When the (-121) surface plane of SnCd7Mg8Te4Se12 [P1] is calculated with r2SCAN meta-GGA, the surface formation energy is 0.4 J/m2.